Computed values

## B<sub>3</sub>BiO<sub>6</sub> (C2)
r2SCAN+rVV10 results
mass per unit volume: 5.18 g cm⁻³
energy above the convex hull of competing phases: 37 meV/atom
energy of cohesion: 6.19 eV/atom
experiment: density = 4.896 g/cm³

## AsNdOZn (R-3m)
DFT-HSE06 results
mass per unit volume: 6.62 g cm⁻³
energy above the convex hull of competing phases: 10 meV/atom

## Ag<sub>3</sub>TaTe<sub>4</sub> (I-42m)
DFT-r2SCAN results
mass per unit volume: 6.55 g cm⁻³
energy above the convex hull of competing phases: 129 meV/atom
energy of cohesion: 3.34 eV/atom

## Cu<sub>4</sub>ScY (F-43m)
DFT-r2SCAN results
mass per unit volume: 6.79 g cm⁻³
energy above the convex hull of competing phases: 78 meV/atom
energy of cohesion: 4.12 eV/atom
DOS(E<sub>F</sub>): 0.83 per eV per atom

## In<sub>2</sub>S<sub>2</sub>Se (I4<sub>1</sub>/amd)
DFT-r2SCAN results
mass per unit volume: 5.02 g cm⁻³
energy above the convex hull of competing phases: -4 meV/atom
energy of cohesion: 3.39 eV/atom

## Rh<sub>2</sub>Te<sub>6</sub>Ti (P-3m1)
r2SCAN+D4 results
mass per unit volume: 7.40 g cm⁻³
DOS(E<sub>F</sub>): 0.499 per eV per atom

## Ga<sub>3</sub>ScY (Cmcm)
DFT-r2SCAN results
mass per unit volume: 5.54 g cm⁻³
energy above the convex hull of competing phases: 9 meV/atom
energy of cohesion: 4.06 eV/atom
DOS(E<sub>F</sub>): 0.44 per eV per atom

## O<sub>10</sub>Sr<sub>4</sub>Zr<sub>3</sub> (Pbca)
DFT-r2SCAN results
mass per unit volume: 5.27 g cm⁻³
energy above the convex hull of competing phases: 5 meV/atom
energy of cohesion: 6.61 eV/atom

## Ba<sub>2</sub>Pt (R-3m)
rev-vdW-DF2 results
mass per unit volume: 5.99 g cm⁻³
DOS(E<sub>F</sub>): 0.423 per eV per atom

## O<sub>9</sub>Pr<sub>4</sub>Sr<sub>3</sub> (C2/m)
DFT-r2SCAN results
mass per unit volume: 5.90 g cm⁻³
energy above the convex hull of competing phases: 56 meV/atom

## B<sub>2</sub>Ni<sub>2</sub>Rb (Cmcm)
DFT-r2SCAN results
mass per unit volume: 4.29 g cm⁻³
energy above the convex hull of competing phases: 8 meV/atom
energy of cohesion: 4.68 eV/atom
DOS(E<sub>F</sub>): 0.26 per eV per atom

## O3-NiO<sub>2</sub>
r2SCAN+U+rVV10 results
mass per unit volume: 5.17 g cm⁻³
energy above the convex hull of competing phases: 156 meV/atom

## Si15As16P2S15 (P1)
rev-vdW-DF2 results
mass per unit volume: 3.28 g cm⁻³
energy above the convex hull of competing phases: 103 meV/atom

## La<sub>4</sub>MgNi (F-43m)
DFT-r2SCAN results
mass per unit volume: 5.82 g cm⁻³
energy above the convex hull of competing phases: 1 meV/atom
energy of cohesion: 3.85 eV/atom
DOS(E<sub>F</sub>): 0.95 per eV per atom

## NiPt<sub>2</sub>Si<sub>3</sub> (Pnma)
DFT-r2SCAN results
mass per unit volume: 10.55 g cm⁻³
energy above the convex hull of competing phases: 10 meV/atom
energy of cohesion: 5.62 eV/atom
DOS(E<sub>F</sub>): 0.23 per eV per atom

## CuLaNiSi<sub>2</sub>Th (P3m1)
DFT-r2SCAN results
mass per unit volume: 7.43 g cm⁻³
energy above the convex hull of competing phases: 20 meV/atom
energy of cohesion: 5.36 eV/atom
DOS(E<sub>F</sub>): 0.51 per eV per atom